At the PET-OMat-S (machine-learned potential) level, Ga3Ge [Fm-3m, no. 225] shows a second-order elastic constant C11 of 50.84 GPa, a second-order elastic constant C12 of 51.26 GPa and a second-order elastic constant C44 of 4.27 GPa.
According to SevenNet-0 (machine-learned potential), LiO2Sc [R-3m, no. 166] has a second-order elastic constant C11 of 211.3 GPa, a second-order elastic constant C12 of 72.49 GPa, a second-order elastic constant C13 of 45.28 GPa, a second-order elastic constant C33 of 265.9 GPa, a second-order elastic constant C44 of -6.67 GPa and a highest Gamma-point phonon wavenumber of the calculated cell of 780.7 1/cm.
At the GGA-PBEsol level, Fe2InSc [Fm-3m, no. 225] shows a second-order elastic constant C11 of 22.13 GPa, a second-order elastic constant C12 of -4.28 GPa, a second-order elastic constant C44 of 56.67 GPa, a Voigt-Reuss-Hill Poisson ratio ν_VRH of -0.552, a longitudinal sound speed in the polycrystalline material of 2.512 km/s and a shear sound speed (polycrystalline) of 2.068 km/s.
According to GGA-PBEsol, LaIn2O4I [P4/mmm] (remark: doubtful: the cell is unstable against strain in DFT) has a second-order elastic constant C11 of 167.7 GPa, a second-order elastic constant C12 of 76.68 GPa, a second-order elastic constant C13 of 23.22 GPa, a second-order elastic constant C33 of 76.54 GPa and a second-order elastic constant C44 of -37.07 GPa.